DFT results

Compound  Space group  Case  Method  Calculated smallest direct gap [eV]
SrNa₆F₈  #148  -  HSE06  7.701
YCO  #12  in the LaCO lattice  DD-RSH-CAM  5.596
K₂InCl₅  #5  in the K₂InBr₅ lattice  HSE06  5.035
ordered Sc₀.₅In₀.₅N  #8  -  HSE06  2.550